First-principles data

Formula & Symmetry & System & Method & Result \\
\hline
Ba2Ge2Te5 & Pna21 & - & DFT-HSE06 & calculated direct band gap 1.43 eV \\
La9Ni5O19 & Fmm2 & interstitial O & r2SCAN+U & interstitial oxygen binding energy 1.00 eV; relaxation volume of one O interstitial -7.7 Å^3; M_tot(host cell + one O atom) − M_tot(host cell) 2 Bohr magnetons; magnitude of the relaxation volume of a single O interstitial 7.67 Å^3 \\